Simulation summary

When a vacuum-separated ZrO2 (101) slab containing 6 cation planes and constructed from the tetragonal structure (space group P42/nmc) (indexed on a 3.6 × 3.6 × 5.2 Å cell, bare, doped with 1 Be for Zr and 1 O vacancy per 45 Å² cell, dopants in the outermost cation layer) is calculated with r2SCAN on r2SCAN+rVV10 geometries (remark: the same calculation in r2SCAN+rVV10 missed its lab check; the doped film is only metastable with the dopants in the middle), the segregation energy of beryllium relative to the middle of the film, negative if favourable is -1.485 eV per Be.